Computed values

Formula, Space group, Functional, Result
Pt2Rh7Y3, R-3m, r²SCAN, average QTAIM atomic volume of Y 14.6 Å3; average QTAIM atomic volume of Rh 18.1 Å3; average QTAIM atomic volume of Pt 18.9 Å3
FeLi6O4, P4_2/nmc, r2SCAN+U, electric field gradient (EFG) Vzz at iron nuclei -14.0 ×10²¹ V/m²; η of the EFG at Fe 0.80; electric field gradient (EFG) Vzz at oxygen nuclei -1.66 ×10²¹ V/m²; η of the EFG at O 0.90; abs(CQ) for O 1.03 MHz; frequency of the uppermost O NQR line 0.276 MHz
FeLaGe3, I4mm, r²SCAN, electric field gradient (EFG) Vzz at lanthanum nuclei 0.60 ×10²¹ V/m²; η of the EFG at La 0.00; abs(CQ) for La 3.01 MHz; frequency of the uppermost La NQR line 0.645 MHz; electric field gradient (EFG) Vzz at iron nuclei 0.76 ×10²¹ V/m²; η of the EFG at Fe 0.00
Cu6TiTaS8, P-4m2, r²SCAN, interband imaginary permittivity ε″ at 0.5 eV 2.0; interband imaginary permittivity ε″ at 0.75 eV 0.34; interband imaginary permittivity ε″ at 1 eV 0.47; interband imaginary permittivity ε″ at 1.25 eV 1.6; interband imaginary permittivity ε″ at 1.5 eV 0.45; interband imaginary permittivity ε″ at 2 eV 0.90
Zn2TlRb2F7, I4/mmm, HSE, calculated band-gap energy 5.5 eV
Zr4C3N, Pm-3m, r²SCAN, Drude plasma frequency 4.70 eV; rms Fermi velocity ⟨v_F²⟩^(1/2) 7.70 ×10⁵ m/s; λ × ρ0 17.3 ×10⁻¹⁶ Ω m²
Ga6Ru5Sc, Immm, r²SCAN, reflectivity at 450 nm 47 %; reflectivity at 550 nm 48 %; reflectivity at 633 nm 51 %; reflectivity at 650 nm 51 %
Ni2ScB, P6_222, r²SCAN, "percentage of solar radiation absorbed by an opaque slab 45 %; daylight transmittance of a 10 nm film 23 %; width of the photon-energy range with hyperbolic dispersion 0.00 eV; mean ε2 over 800–2500 nm (interband only, no Drude term) 40"
InAu3Pd12, P4/mmm, r²SCAN, saturation magnetization 0.016 T; P(EF) -6 %
UAgCaSe4, Imma, r2SCAN+rVV10, Ag–Se nearest-neighbor distance 2.63 angstrom; U–Se nearest-neighbor distance 2.69 angstrom; Ca–Se nearest-neighbor distance 2.90 angstrom
ScY3, Cmcm, r²SCAN, Y 4d orbital occupancy per atom 2.1; occupied Y 4d band center relative to the Fermi level -1.02 eV; Sc 3d orbital occupancy per atom 1.7; occupied Sc 3d band center relative to the Fermi level -0.83 eV
CuAcOS, P4/nmm, r2SCAN shifted to the HSE06 gap, long-wavelength index of refraction 2.41; ε∞ 5.82; n(589 nm) 2.53; long-wavelength Δn 0.117; birefringence value (Δn) at λ = 589 nm 0.163; Abbe coefficient 14
Ni3MnSr2Ge4, P-4m2, r²SCAN, d ln M/d ln V 0.55; K 85.7 GPa
Al4Pd4Mg5, I4/m, r²SCAN, elastic constant C16 3.4 GPa
Zn2RuLa, C2/c, r²SCAN, mean atoms-in-molecules (AIM) charge on La 1.26 e; mean atoms-in-molecules (AIM) charge on Ru -0.91 e; mean atoms-in-molecules (AIM) charge on Zn -0.18 e
ZnCuNi2Sc4, R-3m, r²SCAN, Sc–Cu nearest-neighbor distance 2.74 angstrom; Sc–Ni nearest-neighbor distance 2.75 angstrom; Sc–Zn nearest-neighbor distance 2.80 angstrom